Computed values

r2SCAN+rVV10 gives NdAsSe (space group Imm2) an average volume per atom of 24 A^3/atom.
r²SCAN predicts that Lu3NiC4 (space group Immm) has an average volume per atom of 12 A^3/atom.
r2SCAN+rVV10 gives Ti3Te (space group Pm-3n) an average volume per atom of 17 A^3/atom.
HSE predicts that SrMgBeAl2N4 (space group P2/m) has an average volume per atom of 11 A^3/atom.
r²SCAN gives CaSiAs2 (space group Pna2_1) an average volume per atom of 24 A^3/atom.
GGA-PBEsol gives MgNb6O16 (space group Cm) an average volume per atom of 12 A^3/atom.
r²SCAN gives Bi2TeS2 (space group R-3m) an average volume per atom of 30 A^3/atom.
r2SCANh predicts that Li5Sc4TaIr4ZnSn5 (space group I-4) has an average volume per atom of 17 A^3/atom.
GGA-PBEsol gives YBeAl (space group P-6m2) an average volume per atom of 19 A^3/atom.
r2SCAN+U predicts that Li4Ag3Fe2Cr3O16 (space group R3m) has an average volume per atom of 11 A^3/atom.
vdW-DF3-opt2 predicts that CsCaInS3 (space group Cmcm) has an average volume per atom of 29 A^3/atom.
r²SCAN gives Rb4KTlCd2Ga2Se8 (space group P2_1) an average volume per atom of 32 A^3/atom.
r²SCAN gives Cd4Si2O7F2 (space group P2_1/c) an average volume per atom of 13 A^3/atom.
r2SCAN+rVV10 predicts that ordered Sn0.5Ge0.5Te (space group Cm) has an average volume per atom of 30 A^3/atom.
r2SCAN+rVV10 gives Te3Se (space group P3m1) an average volume per atom of 31 A^3/atom.
r²SCAN predicts that GaGeP (space group P3m1) has an average volume per atom of 21 A^3/atom.